Simulation summary

| compound | system | theory | remark | result |
|---|---|---|---|---|
| S_ad on the (111) face of Pt | S coverage 2.1 atoms/nm², lowest-energy site | rev-vdW-DF2 | - | height h of S above the top atoms of the bare surface 1.57 angstrom; shortest S–Pt distance 2.27 angstrom; atoms-in-molecules (AIM) charge of sulfur -0.02 e |
| splitting of the silicon model compound SiH(SiH3)F-SiH3 at the Si-Si bond by the NH2O⁻ anion in water | associative attack at 1 molar etchant, with 3 more water molecules included explicitly | DLPNO-CCSD(T)/CBS//B3LYP-D4 plus ωB97M-V/SMD solvation | this method missed its lab check; the change with temperature is unreliable | decadic logarithm of the Eyring–Polanyi rate per bond in s⁻¹ at 80 °C with etchant at 1 mol dm⁻³ 3.8 |
| intermediate in the aqueous cleavage of the Sn-O bond of Sn(CH3)(OH)2-OSn(OH)2CH3 (a cluster model of a tin-oxo resist) by H3PO4 | 3 further explicit waters, etchant at 1 mol/L, a path on which the metal first binds the new group; at this point: with the bond whole and a new group other than water on the metal | B3LYP-D4/C-PCM | - | Sn–O_LG distance (LG: leaving group) 2.148 angstrom |
| bare MgO(100) | band of the C-H stretch of CH3 bonded to N (the 3rd highest in wavenumber of 3 such; 2 modes per cell) at the reacting site after the step SiMe3(NMe2) → SiMe3* + NMe2*, cell covering 1.4 square nanometres | r2SCAN+rVV10 | such values missed their lab check in r2SCAN+rVV10; the product may have lower forms | intensity-weighted ⟨ν̃_harm⟩ 2691 cm^-1; anharmonic wavenumber estimated from a Morse potential 2560 cm^-1; ν̃_harm with H replaced by ²H 1961 cm^-1 |